Calculated properties

Al on Mg's site next to Li on Mg's site in MgO (space group Fm-3m) (charge 0) was studied in r2SCAN, where its Q_Mg (Bader, single atom at r = 4.4 Å from the defect centre) equals 1.67 e.
C on O's site next to Mg on Al's site in α-Al2O3 (space group R-3c) (charge +1, atom: Mg with 5 O at 1.88 to 2.16 Å and 1 C at 2.13 Å, part of the defect) was studied in r2SCAN, where its ground-state q$_{Bader}$(Mg) equals 1.65 e.
Migration of the magnesium interstitial in niobium subnitride (space group P$\bar{3}$1m, no. 162) was studied in r2SCAN, where its QTAIM charge of Mg in the ground-state configuration equals 1.40 e, its m_Mg, lowest-energy state equals 0 μB, its relaxation volume Ω$_{rel}$ of the lowest-energy state equals 19.2 Å³ and its d$_{min}$(Mg-Nb) in the lowest-energy configuration equals 2.37 Å.
A defect pair of a beryllium-on-indium substitution and a magnesium-on-indium substitution in indium monophosphide (charge 0, atom: Mg with 3 P at 2.45 to 2.48 Å, part of the defect) was studied in r2SCAN, where its ground-state q$_{Bader}$(Mg) equals 1.53 e.
Decohesion at a (100) layer of magnesium atoms substituting for molybdenum in molybdenum (space group Im$\bar{3}$m, no. 229) (2.52 Mg atoms/nm² (1 per 4 primitive in-plane cells), charge-neutral supercell, cleavage plane between atomic layers 1.58 Å apart, Mg in the crystal prior to cleavage) was studied in r2SCAN (remark: r2SCAN probably overstates the clean faces' magnetism), where its Bader charge on Mg equals 1.51 e, its shortest Mg-Mo interatomic distance equals 2.773 Å and its length increase ΔL perpendicular to the sheet equals 0.02 Å.
Within r2SCAN, a defect pair of a magnesium-on-hafnium substitution and a sulfur-on-oxygen substitution in m-hafnium(IV) oxide (charge -2, on the O site with 3 Hf at 2.04 to 2.14 Å, atom: Mg with 5 O at 1.96 to 2.40 Å and 1 S at 2.32 Å, part of the defect) is found to have a ground-state q$_{Bader}$(Mg) of 1.67 e.
Within r2SCAN, Mg migration by the vacancy mechanism in HfC (space group Fm-3m) (on Hf's site, paired with a vacancy of Hf) is found to have a Bader charge on Mg at the saddle point of 1.69 e, a magnetic moment of Mg at the transition state of 0 μB, a transition-state relaxation volume of 4.7 Å³ and a closest Mg-C contact in the saddle-point configuration of 2.19 Å.
Mg migration by the interstitial mechanism in ZrB2 (space group P6/mmm) was studied in r2SCAN, where its Bader charge on Mg at the saddle point equals 1.47 e, its magnetic moment of Mg at the transition state equals 0 μB, its transition-state relaxation volume equals 19.1 Å³, its closest Mg-Zr contact in the saddle-point configuration equals 2.11 Å and its closest Mg-B contact in the saddle-point configuration equals 2.12 Å.